Task: estimate the r²SCAN result for O3PbRa (Pm-3m).
Answer: enthalpy of formation -1.85 eV per atom

Q: What does r²SCAN give for RhIn7 (P21/c) (no spin)?
A: The enthalpy of formation is -0.19 eV per atom.

Task: estimate the r²SCAN+rVV10 result for CsH (Pm-3m).
Answer: enthalpy of formation -0.30 eV per atom
Experimentally, CsH (rock-salt, Fm-3m) has a formation enthalpy of -54.2 kJ/mol (298 K).

Q: What does r²SCAN give for Br2La4O5 (P-4m2)?
A: The enthalpy of formation is -3.41 eV per atom.

Q: What does r²SCAN+rVV10 give for AsBrGa (P-3m1)?
A: The enthalpy of formation is -0.56 eV per atom.

Task: estimate the GGA-PBEsol result for NbO4Ti2 (I4/mmm).
Answer: enthalpy of formation -2.63 eV per atom

Q: What does r²SCAN+rVV10 give for AuK3S3 (Immm)?
A: The enthalpy of formation is -0.95 eV per atom.

Q: What does r²SCAN+rVV10 give for PrPtSb (P63mc)?
A: The enthalpy of formation is -1.25 eV per atom.